Computed values

- (110) MgBeTe₂ surface (space group I4̄2d, No. 122): r2SCAN+rVV10 surface energy per unit area 0.5 J/m2
- (110) WBe₁₂ surface (space group I4/mmm, No. 139): r²SCAN adsorption energy of intact H₂ (r²SCAN) -0.26 eV